DFT results

| Formula | Symmetry | System | Method | Remark | Result |
|---|---|---|---|---|---|
| amorphous In-Ga-Zn oxide (In:Ga:Zn = 2:1:2) | - | O atom (bonded to 2 In and 1 Zn; 2.82 Å from the defect) at interstitial H (charge -1; as a hydroxyl; nearest metals In at 2.6 Å, Zn at 2.6 Å, Zn at 2.6 Å, In at 2.7 Å and In at 2.8 Å) | r2SCAN | such values missed their lab check; a learned potential made the glass; it may ionize in a larger cell; metals trap two of the electrons, and in HSE06 such forms are almost never as stable as charge +1 | electric quadrupole coupling constant C_Q of the O-17 nucleus 5.23 MHz; quadrupolar asymmetry 0.48 |
| Ru | Fm-3m | under a constant hydrostatic tension of 2 GPa, in tension along [111], other stresses relaxed, stress and strain counted from the hydrostatic state | PBEsol | past the first instability in r2SCAN | tensile stress (true) at 20% extension 52.8 GPa; tensile stress (true) at 22.5% extension 51.9 GPa; tensile stress (true) at 25% extension 50.3 GPa |
| Ge | Fd$\bar{3}$m | ordered Sn-for-Ge substitution (1 per 8 Ge sites), P$\bar{4}$3m Ge$_7$Sn cell, zero net charge, (111)[11$\bar{2}$] shear deformation with all other strains free to relax | PBEsol | not checked against measurements; earlier instabilities weren't tested | ideal shear strength τ$_{max}$ (first peak of true stress vs. strain) 3.91 GPa; critical engineering shear strain at the stress peak 21 %; change in ideal shear strength relative to the pure host -17.6 % |
| gas-phase protolysis Pt(CH3)2(NH2)Cp + NH3 → Pt(CH3)(NH2)2Cp + CH4 | - | - | transition-state theory with Eckart tunneling on ωB97M-V//ωB97X-D3(BJ) | this method missed its lab check on rates | log10 k at 100 °C (high-pressure limit, k in cm³ molecule⁻¹ s⁻¹) -38.0; log10 k at 200 °C (high-pressure limit, k in cm³ molecule⁻¹ s⁻¹) -33.1; log10 k at 300 °C (high-pressure limit, k in cm³ molecule⁻¹ s⁻¹) -29.7; log10 k at 400 °C (high-pressure limit, k in cm³ molecule⁻¹ s⁻¹) -27.3 |
| vitreous GeSe$_2$ | - | reaction Ge-Se + HF → Ge-F + H-Se of one molecule with one Ge-Se bond, scission of one 2.4 Å bond chosen for its low-energy product, with 4 Se around the attacked germanium and 2 Ge subtending 79° at the leaving selenium | r²SCAN on r²SCAN+rVV10 geometries | not checked against measurements; a learned potential made the glass | E(pre-reaction complex) − E(empty glass) − E(free molecule) -0.26 eV |
| 3C-SiC (space group F-43m) doped with 1.5×10²¹ cm⁻³ S occupying 3.12% of the Si sites | - | periodic doping, neutral charge state, lattice vectors held at pristine r2SCAN values, 3m symmetry at the dopant, SOC off | TASK on r²SCAN geometries | not checked against measurements | conduction electron group velocity as a fraction of the undoped band's at the filling level for one electron per dopant atom, corrected for folding by the dopant superlattice 0.81; spectral weight of the unfolded conduction band at the level corresponding to one electron per dopant 61 %; S contribution to the conduction band at the energy reached by filling it with one electron per dopant 13 %; site-projected conduction-band weight (replaced atom, before doping, at the level reached with one electron per dopant) 2.3 % |
| TaN | Fm-3m | free-standing 2.92 nm thick (111) film, 23 atomic layers, both faces Ta-terminated, 300 K, current along [10-1] | PBEsol + non-self-consistent spin-orbit coupling on rescaled r²SCAN geometries | not checked against measurements | Sharvin conductance per unit width 32.8 G₀/nm; ballistic electrical conductance divided by cross-section area 0.874 ×10¹⁵ S/m²; ballistic conductance per area normalized to the bulk value 0.555; conductivity relative to bulk at the same constant relaxation time 0.364 |
| the gas-phase dissociative ionization e⁻ + CoCp(vtms) → Co(vtms) + Cp⁺ + 2 e⁻ | - | vtms: vinyltrimethylsilane | B2GP-PLYP-D3(BJ)//ωB97X-D3(BJ) | not checked against measurements; spin-contaminated; a ground state's spin is unsure | reaction threshold energy from thermochemistry at 0 K 12.46 eV |
| monoclinic HfO2 | P21/c | Ti on Hf's site next to Zr on Hf's site, charge -2, spin 1, about C1 symmetry, nucleus: O with 3 Hf at 2.10 to 2.19 Å and 1 Ti at 2.25 Å, 2.25 Å from the atom with the most spin | HSE06 | - | Fermi contact hyperfine coupling a$_{iso}$ of ¹⁷O 1.94 MHz; uniaxial hyperfine constant b of the oxygen-17 nucleus (A∥ = a + 2b) -0.88 MHz; Voronoi spin population of the atom 0.039 electrons; site-projected net spin of s character (PAW sphere) -0.001 electrons; site-projected net spin of p character (PAW sphere) 0.004 electrons |
| a-In-Zn-O (cation ratio In:Zn = 1:3) | - | Zn atom (bonded to 4 O; 3.74 Å from the defect) at an O vacancy holding two H (charge 0; as two H on metals; the missing O was bonded to 3 In and 1 Zn; nearest metals In at 1.7 Å, Zn at 2.3 Å, In at 2.4 Å, In at 2.7 Å and In at 3.6 Å) | LAK on r²SCAN geometries | such values missed their lab check; a learned potential made the glass; the sign means little, as η is near 1 | ⁶⁷Zn NQCC (C_Q) -23.0 MHz |
| the reactant complex of the gas-phase ligand exchange RuCl2(CO)3 + SiH3N(CH3)2 → Ru(N(CH3)2)Cl(CO)3 + SiH3Cl | - | singlet | ωB97X-D3(BJ) | - | d(Ru–Cl) for the bond broken by the reaction 2.38 Å; Ru-Cl Mayer bond order (bond broken by the reaction) 0.81; d(Si–N) for the bond broken by the reaction 1.83 Å; Si-N Mayer bond order (bond broken by the reaction) 0.82; Ru-N bond distance (bond that forms during the reaction) 2.20 Å; Ru-N Mayer bond order (bond formed by the reaction) 0.34 |
| CoH(PF$_3$)$_4$* → CoH(PF$_3$)$_3$* + PF$_3$* step on a mixed Co/Si-terminated CoSi(100) slab carrying 10.2 co-adsorbed H per nm² | - | A = 1.56 nm² | harmonic transition-state theory on optB88-vdW//rev-vdW-DF2 | the same calculation in rev-vdW-DF2 missed its lab check on clean surfaces' barriers; only an estimate, as no saddle converged; may be too fast, as any rise to the separated fragments isn't counted | decadic logarithm of the forward rate coefficient in s⁻¹ at 200 °C -12.2; decadic logarithm of the forward rate coefficient in s⁻¹ at 300 °C -8.1; decadic logarithm of the forward rate coefficient in s⁻¹ at 400 °C -5.3; log10 of the reactive uptake coefficient at 300 °C, excluding site blocking by the layer -19.2 |
| hydroxylated (0001) surface of hexagonal La$_2$O$_3$ with 10.0 OH groups per nm² | - | reaction OH* + NH3 → NH2* + H2O (surface group's replacement), surface supercell of 1.20 nm² | rev-vdW-DF2//r²SCAN+rVV10 | not checked against measurements; the product isn't quite the equation's | reaction energy with both reactants and products at infinite separation 1.54 eV; energy of the adsorbed products relative to the separated reactants, before desorption 0.77 eV; product desorption energy 0.77 eV |
| a-In-Ga-O (cation ratio In:Ga = 1:1) | - | O atom (bonded to 1 In and 2 Ga at 1.83 to 2.08 Å), defect-free, melt-quenched sample 6 | HSE06 on r²SCAN geometries | such values missed their lab check; a learned potential made the glass | electric quadrupole coupling constant C_Q of the O-17 nucleus 5.79 MHz |
| the reaction H2O2* → OOH* + H* on Mo(110) precovered with 1.8 CH2CHCHCH2 per nm² | - | 1.12 nm² cell | optB88-vdW//rev-vdW-DF2 | the same calculation in rev-vdW-DF2 missed its lab check on clean surfaces' barriers; the layer has a lower arrangement that the search missed; only an estimate, as no saddle converged; a reactant or product has no intact minimum; the clean surface's value is doubtful | ΔΔE_TS (covered − clean, each vs. gas phase) 0.31 eV |
| the reaction cyclo[C(CH2CH3)(SiI3)CHCHCHCH]* → (EtCp)* + SiI3* on Co/Si-terminated CoSi2(110) | - | - | harmonic transition-state theory on rev-vdW-DF2 | this method missed its lab check on barriers | decadic logarithm of the forward rate coefficient in s⁻¹ at 200 °C 8.5; decadic logarithm of the forward rate coefficient in s⁻¹ at 300 °C 9.0; decadic logarithm of the forward rate coefficient in s⁻¹ at 400 °C 9.4; log10(k$_{rev}$/s⁻¹) at 300 °C, per site at unit coverages -5.9; log10 of the fraction of gas-phase collisions with the surface that lead to reaction at 300 °C -0.1 |
| CdTe (F-43m) with P on 6.25% of the Te sites (9.0×10²⁰ cm⁻³) | - | periodic array of neutral dopants, at the undoped r2SCAN+rVV10 lattice | r2SCAN | the same calculation in HSE06 missed its lab check | rigid-band optical mass change on switching on spin-orbit coupling (undoped host at the same hole concentration) 15 % |
| a-SiOCN (11 at.% H, Si$_{40}$O$_{40}$N$_{18}$C$_{10}$H$_{14}$ supercell) | - | reaction Si-C + HCl → Si-Cl + H-C of one molecule with one Si-C bond, at one 1.98 Å bond picked for a low product, with the attacked Si bonded to 2 O, 1 N and 1 C, and the leaving C to 2 H and 2 Si at angles of 97°, 109° and 140° to the bond | r²SCAN+rVV10 | this method missed its lab check on reaction energies; the glass is a bond-switching model | Δ$_r$G at 25 °C and gas partial pressures of 1 bar each -2.19 eV; Δ$_r$G at 400 °C and gas partial pressures of 1 bar each -1.64 eV; Δ$_r$G at 900 °C and gas partial pressures of 1 bar each -0.93 eV |
| gaseous SeMe(NiPr2) | - | name: (diisopropylamido)(methyl)selenium | ωB97M-V//ωB97X-D3(BJ) | - | Se(4p) character of the attached electron's orbital after anion fragmentation 93 %; root-mean-square radius of the orbital occupied by the excess electron in the dissociated anion 1.7 Å |
| TiCp2(NH) adsorbed on N/Ti-terminated TiN(100) | - | - | rev-vdW-DF2 | - | closest Ti(ads)–N(surf) contact 2.04 Å; shortest adsorbate-surface Ti-Ti bond length 2.83 Å; closest C(ads)–Ti(surf) contact 2.41 Å; closest N(ads)–Ti(surf) contact 2.04 Å; longest Ti-C bond length in the adsorbate 2.42 Å; r(Ti–H) within the adsorbate 1.95 Å |
| an extra Mn atom in porous organosilicate glass (SiCOH) with two methyl groups to three Si | - | charge 0, mean over cells | r2SCAN | the glass is a bond-switching model | Bader charge on the manganese (Mn) atom at the migration transition state 0.74 e; saddle-point net spin moment for migration 5 μB; nearest-neighbor distance of Mn at the transition state of migration 1.64 Å; strain energy of the amorphous host at the migration saddle point 3.25 eV |
| cubic AlGa$_3$P$_4$ | P$\bar{4}$3m | point defect Rh$_{\mathrm{Al}}$, ordered compound, μ$_i$ set to the pure elements | HSE06 | a lower state may be missing; a hybrid suits this metal reservoir poorly; not checked against measurements | ΔE$_f$(q = +1) with the Fermi energy at the VBM 1.34 eV; ΔE$_f$(q = 0) with the Fermi energy at the VBM 2.21 eV |
| amorphous InGaZnO4 with 6.9 OH per nm² | - | loss peak (mostly the O-H stretch of OH bonded to Ga and In; the higher in wavenumber of 2 such) in the infrared difference spectrum (after less before, reacting groups only, field normal to the surface, 20 cm-1 line width) of the step O-H* + O-AlCl2* → (O)2AlCl* + HCl (earlier: AlCl3 monomer binds at O-H and loses Cl as HCl), 1.2 nm² cell | r²SCAN+rVV10 | such values missed their lab check in r2SCAN+rVV10; one small patch, and a learned potential made the glass; other bonds also changed, which the equation doesn't show; the product may have lower forms | ν̃_harm 3773 cm^-1 |
| Si$_3$N$_4$ | - | Si PKA, β-Si$_3$N$_4$ structure, PKA coordinated by 4 N, 182-atom supercell, 0 K, recoil direction [-0.9 -0.1 1 -0.09], 56° from the direction to a bonded neighbor, impact parameter 1.3 Å with the N atom 3.0 Å ahead | r²SCAN molecular dynamics | - | maximum excursion d$_{max}$ of the primary knock-on atom (PKA) following a recoil of 32.6 eV 2.97 Å; maximum excursion d$_{max}$ of the primary knock-on atom (PKA) following a recoil of 39.1 eV 3.38 Å |
| the reaction WOCl4* + Si* → WOCl3* + SiCl* on Si-terminated tetragonal WSi2(112) precovered with 12.1 O per nm² | - | 1.24 nm² cell | rev-vdW-DF2 | this method missed its lab check on clean surfaces' barriers; the surface itself rearranges; it may split as it lands; the layer rearranges into a higher form than its reference, and a lower one may exist; the barrier may be far too high, as the path may not begin at the reactant's lowest pose; may include a further rebuilding of the surface; a lower path may have been missed | activation barrier from reactants adsorbed at infinite separation 4.96 eV |
| amorphous-phase In$_2$O$_3$ | - | In atom (bonded to 6 O; 2.68 Å from the defect) at interstitial H (charge +1; as a hydroxyl; nearest metals In at 2.7 Å, In at 2.7 Å, In at 2.7 Å, In at 3.2 Å and In at 3.8 Å) | r2SCAN | not checked against measurements; a learned potential made the glass; the structure isn't a minimum in HSE06; without the cell's charged background, about 0.2 eV higher per unit of positive charge; with the core hole its sign may differ | initial-state In 1s core-level shift (CLS) from the mean In binding energy in the defect-free film 0.05 eV; initial-state In 1s core-level shift (CLS) from the same atom's binding energy in the pristine structure 0.44 eV |
| cubic AlIr | Pm$\bar{3}$m | vacancy-mediated migration of Ag, on the Ir sublattice, in a pair with one Ir vacancy | PBEsol on r²SCAN geometries | not checked against measurements; an upper bound; activation energies built on it missed their lab check | migration energy for three-dimensional diffusion 4.58 eV; highest saddle-point energy for solute jumps, relative to the most stable solute–vacancy pair 2.75 eV |
| the reaction Hf(MeCp)2(NH)* + H* → Hf(MeCp)(NH)* + MeCpH* on Hf/N-terminated HfN(100) | - | MeCpH: 1-methylcyclopentadiene | RPBE//rev-vdW-DF2 | an adsorbate's ring lies on the surface, and has nearly left its metal; the barrier may be far too high, as the path may not begin at the reactant's lowest pose; only an estimate, as no saddle converged | activation barrier from reactants adsorbed at infinite separation 1.55 eV |
| oxygen interstitial defect in a-In-Ga-O, In/Ga = 1/2 | - | where the defect of charge 0 is a peroxide species, first O coordinated to Ga at 1.95 Å and In at 2.18 Å, second to In at 2.14 and 2.15 Å | HSE06 | a learned potential made the glass; not checked against measurements, and a related check on crystals missed; a single hole may be bound too weakly; one site in one model; includes a lasting rearrangement of the glass | effective electron correlation energy (U) -1.50 eV |
| a Si vacancy with added 3 H near the interface of SiO2 on the polar faces of 4H-SiC | - | 0.7 Å into the 4H-SiC from interface 1, the Si face, (0001), of 4H-SiC against SiO2 | r2SCAN | one site in one model; not checked against measurements | binding energy (positive if bound) relative to 3 free H atoms (Fermi level at the CBM of 4H-SiC) 10.98 eV |
| polar orthorhombic (Pca21) Hf0.5Zr0.5O2 | - | clamped to the polar phase's (011) plane at +2% biaxial strain, in its own lowest orientation, one quasi-random Hf16Zr16O64 cell | r²SCAN+rVV10 | - | volume per cation 34.32 Å³; σ$_∥$ (mean in-plane stress, tensile positive) 7.0 GPa |
| decomposition of surface-bound SiHCl to surface-bound SiH and chlorine adatom on Rh(100) | - | - | RPBE//rev-vdW-DF2 | not checked against measurements | reaction energy E$_{rxn}$, non-interacting separate adsorbates -1.14 eV |